Formula & Symmetry & Functional & Result \\
\hline
Al2AsSb & R3m, no. 160 & the study of doping limits (r2SCAN+rVV10, against HSE06's band edges) & Fermi-level limit for hole doping, measured upward from the top of the valence band -0.64 eV; n-type Fermi-level limit below EC -0.50 eV \\
Ba2STe & R-3m, no. 166 & the study of doping limits (r2SCAN, against HSE06's band edges) & Fermi-level limit for hole doping, measured upward from the top of the valence band -0.24 eV; n-type Fermi-level limit below EC -1.46 eV; larger of the n-type and p-type doping limits -0.24 eV \\
Mg2O4Pd & P4_122, no. 91 & the study of doping limits (r2SCAN, against HSE06's band edges) & Fermi-level limit for hole doping, measured upward from the top of the valence band 1.26 eV; n-type Fermi-level limit below EC 0.40 eV; lower of the n-type and p-type doping limits 0.40 eV \\
Sr2ZnGaAsO3 & P4/nmm & the study of doping limits (r2SCAN, against HSE06's band edges) & Fermi-level limit for hole doping, measured upward from the top of the valence band -1.01 eV; n-type Fermi-level limit below EC 0.39 eV \\
TlCl & Cmcm & the study of doping limits (r2SCAN+rVV10, against HSE06's band edges) & Fermi-level limit for hole doping, measured upward from the top of the valence band -0.14 eV; n-type Fermi-level limit below EC 0.36 eV \\
K2MgO2 & Ibam, no. 72 & the study of doping limits (r2SCAN, against HSE06's band edges) & Fermi-level limit for hole doping, measured upward from the top of the valence band -0.24 eV; n-type Fermi-level limit below EC 1.14 eV \\
AsCdInTe & Pmn2_1, no. 31 & the study of doping limits (r2SCAN+rVV10, against HSE06's band edges) & Fermi-level limit for hole doping, measured upward from the top of the valence band 0.10 eV; n-type Fermi-level limit below EC -0.50 eV \\
AlInSSe & C2/c, no. 15 & the study of doping limits (r2SCAN, against HSE06's band edges) & Fermi-level limit for hole doping, measured upward from the top of the valence band 0.70 eV \\
BaSr4Te5 & C2/m, no. 12 & the study of doping limits (r2SCAN, against HSE06's band edges) & Fermi-level limit for hole doping, measured upward from the top of the valence band -0.34 eV; n-type Fermi-level limit below EC -1.27 eV; larger of the n-type and p-type doping limits -0.34 eV \\
Al2Cd3O12Si3 garnet & - & the study of doping limits (r2SCAN, against HSE06's band edges) & Fermi-level limit for hole doping, measured upward from the top of the valence band 0.88 eV; n-type Fermi-level limit below EC 0.84 eV \\
In4Se3Te & P3m1, no. 156 & the study of doping limits (r2SCAN+rVV10, against HSE06's band edges) & Fermi-level limit for hole doping, measured upward from the top of the valence band -0.56 eV \\
AlSb & Pm-3n, no. 223 & the study of doping limits (r2SCAN+rVV10, against HSE06's band edges) & Fermi-level limit for hole doping, measured upward from the top of the valence band -0.52 eV; n-type Fermi-level limit below EC -0.24 eV; lower of the n-type and p-type doping limits -0.52 eV \\